| formula | symmetry | theory | remark | elastic stiffness constant C11 [GPa] | elastic stiffness constant C12 [GPa] | elastic stiffness constant C13 [GPa] | elastic stiffness constant C33 [GPa] | elastic stiffness constant C44 [GPa] |
|---|---|---|---|---|---|---|---|---|
| In₄Al₃N₂P₅ | No. 160 | PET-OMat-S (machine-learned potential) | - | 78.98 | 89.84 | 45.65 | 167.3 | 29.63 |
| Y₃Co₇Ir₂ | No. 166 | PBEsol | doubtful: the cell is unstable against strain in DFT | 145.0 | 198.9 | 104.7 | 282.2 | 37.57 |